First-principles data

At the DFT-PBE level, the (001) surface of CoNiSi2 [P21] (8.9 Å film) shows an E_surf of 1.2 J/m2.